Simulation summary

DFT (r2SCAN) gives P42/nmc tetragonal HfO2 containing 6.25% aluminum and 6.25% niobium on the metal sites (epitaxially strained to the (001) plane of the polar phase at +2% biaxial strain, in its own lowest-energy orientation, single Hf28Al2Nb2O64 SQS) (remark: not checked against measurements; the tetragonal cell is distorted, and is tetragonal only on average) a min(a_pc, b_pc, c_pc) of 5.028 Å, an intermediate axis length of the pseudocubic unit cell of 5.091 Å and a longest pseudocubic lattice constant of 5.362 Å.

DFT-PBEsol predicts that antipolar o-HfO2 (Pbca) doped with 12.5 cat.% V and with N on 6.25% of the anion sites (fully relaxed Hf28V4O60N4 supercell, one special quasi-random structure) (remark: not checked against measurements) has a min(a_pc, b_pc, c_pc) of 4.951 Å, an intermediate axis length of the pseudocubic unit cell of 5.023 Å and a longest pseudocubic lattice constant of 5.180 Å.

DFT (r2SCAN) predicts that Ti-doped orthorhombic Pbcn HfO2 with 6.25% of cation sites doped (epitaxially strained to the (001) plane of the polar phase at -2% biaxial strain, in its own lowest-energy orientation, single Hf30Ti2O64 SQS) (remark: not checked against measurements) has a min(a_pc, b_pc, c_pc) of 4.911 Å, an intermediate axis length of the pseudocubic unit cell of 5.137 Å and a longest pseudocubic lattice constant of 5.728 Å.

DFT (r2SCAN) predicts that P42/nmc tetragonal Hf0.5Zr0.5O2 containing 3.12% yttrium and 3.12% tantalum on the metal sites (fully relaxed Hf15Zr15YTaO64 supercell, one special quasi-random structure) (remark: not checked against measurements) has a min(a_pc, b_pc, c_pc) of 5.080 Å, an intermediate axis length of the pseudocubic unit cell of 5.083 Å and a longest pseudocubic lattice constant of 5.225 Å.

DFT-PBEsol predicts that the antipolar Pbca phase of HfO2 with Al and Nb substituted on 6.25% and 6.25% of the cation sites, respectively (fully relaxed Hf28Al2Nb2O64 supercell, one special quasi-random structure) (remark: not checked against measurements) has a min(a_pc, b_pc, c_pc) of 4.959 Å, an intermediate axis length of the pseudocubic unit cell of 5.023 Å and a longest pseudocubic lattice constant of 5.188 Å.

DFT (LDA) predicts that monoclinic (P21/c) HfO2 with Al on 6.25% of the cation sites and Ta on 6.25% of the cation sites (stress-free, one quasi-random Hf28Al2Ta2O64 cell) (remark: not checked against measurements) has a min(a_pc, b_pc, c_pc) of 5.023 Å, an intermediate axis length of the pseudocubic unit cell of 5.091 Å and a longest pseudocubic lattice constant of 5.214 Å.

DFT (r2SCAN) gives Ga-doped, O-deficient tetragonal ZrO2 (P42/nmc) with Ga on 6.25% of cation sites and compensating vacancies on 1.56% of O sites (epitaxially strained to the (111) plane of the polar phase at -2% biaxial strain, in its own lowest-energy orientation, single Zr30Ga2O63 SQS) (remark: not checked against measurements; the tetragonal cell is distorted, and is tetragonal only on average) a min(a_pc, b_pc, c_pc) of 5.092 Å, an intermediate axis length of the pseudocubic unit cell of 5.099 Å and a longest pseudocubic lattice constant of 5.251 Å.

r2SCAN+rVV10 predicts that Gd-doped, O-deficient tetragonal Hf0.5Zr0.5O2 (P42/nmc) with Gd on 6.25% of cation sites and compensating vacancies on 1.56% of O sites (epitaxially strained to the (111) plane of the polar phase at +1% biaxial strain, in its own lowest-energy orientation, single Hf15Zr15Gd2O63 SQS) (remark: not checked against measurements; the tetragonal cell is distorted, and is tetragonal only on average) has a min(a_pc, b_pc, c_pc) of 5.111 Å, an intermediate axis length of the pseudocubic unit cell of 5.115 Å and a longest pseudocubic lattice constant of 5.209 Å.